Simulation summary

* C₂₀H₁₆Br₂ (P1̄, no. 2), -1.6% (001) biaxial strain: r2SCAN+rVV10 total energy per atom referenced to zero strain 0.340 meV per atom, average in-plane stress (tensile positive) -0.393 GPa
* Al5Ga3N8 (C222), +0.75% uniaxial strain along [100]: PBEsol total energy per atom referenced to zero strain 0.684 meV per atom, uniaxial stress (tension positive) 3.478 GPa
* Y₃PSb₂ (P3̄m1, no. 164), -0.75% (0001) biaxial strain: PET-OMAD-S (machine-learned potential) total energy per atom referenced to zero strain 0.933 meV per atom, average in-plane stress (tensile positive) -0.755 GPa
* Cr₂Mn (C2/m, no. 12), (010) in-plane biaxial strain of +3%, no out-of-plane cell relaxation: PET-OMat-S (machine-learned potential) total energy per atom referenced to zero strain 22.50 meV per atom, average in-plane stress (tensile positive) 10.90 GPa
* Ag₉Cu (P4/m, no. 83), (100) in-plane biaxial strain of +3%, no out-of-plane cell relaxation: PET-OMAD-S (machine-learned potential) total energy per atom referenced to zero strain 20.77 meV per atom, average in-plane stress (tensile positive) 6.304 GPa
* InAl3P4 (Amm2), -2% biaxial strain in the (100) plane: MACE-MPA-0 (machine-learned potential) total energy per atom referenced to zero strain 9.617 meV per atom, average in-plane stress (tensile positive) -3.484 GPa
* Sn7S2Se2Te3 (C2/m), +3% uniaxial strain along [100], other dimensions held: PBEsol total energy per atom referenced to zero strain 7.160 meV per atom, uniaxial stress (tension positive) 2.507 GPa
* Pd₂Pt₂Al (I4/mmm, no. 139), [100] axis strained by +3%, remaining dimensions unchanged: EAM (force field) total energy per atom referenced to zero strain 10.50 meV per atom, uniaxial stress (tension positive) 6.719 GPa
* C₆H₄Br₂O₂S (Pc, no. 7), -2% (001) biaxial strain: PET-MAD-S 1.6+D3(BJ) (machine-learned potential) total energy per atom referenced to zero strain 0.637 meV per atom, average in-plane stress (tensile positive) -0.385 GPa
* monoclinic indium orthotantalate, +0.5% (001) biaxial strain: PET-OMat-S (machine-learned potential) total energy per atom referenced to zero strain 0.513 meV per atom, average in-plane stress (tensile positive) 1.304 GPa
* Fe₃Ir₃Co₈ (Cmmm, no. 65), [010] axis strained by +3%, remaining dimensions unchanged: MACE-MPA-0 (machine-learned potential) total energy per atom referenced to zero strain 8.545 meV per atom, uniaxial stress (tension positive) 7.476 GPa
* TaCo₄Cu (F4̄3m, no. 216), +4.5% (001) biaxial strain: PET-OMat-S (machine-learned potential) total energy per atom referenced to zero strain 35.94 meV per atom, average in-plane stress (tensile positive) 10.04 GPa